Bi₂SnSe₄ (space group R-3m, #166), start: r²SCAN / G0W0@r2SCAN / lowest direct r2SCAN+G0W0 bandgap: 0.53 eV / minimum direct gap minus fundamental gap from G0W0 on top of r2SCAN: 0.00 eV
TlYTe₄ (space group P4/nbm, #125), start: r²SCAN / G0W0@r2SCAN / lowest direct r2SCAN+G0W0 bandgap: 1.77 eV / minimum direct gap minus fundamental gap from G0W0 on top of r2SCAN: 1.03 eV
Ga₃O₃N (space group R-3m, #166), start: r²SCAN / G0W0@r2SCAN / lowest direct r2SCAN+G0W0 bandgap: 3.93 eV / minimum direct gap minus fundamental gap from G0W0 on top of r2SCAN: 0.00 eV
Mg₂GaAsN₄ (space group Pmn2₁, #31), start: r²SCAN / G0W0@r2SCAN / lowest direct r2SCAN+G0W0 bandgap: 4.04 eV / minimum direct gap minus fundamental gap from G0W0 on top of r2SCAN: 0.02 eV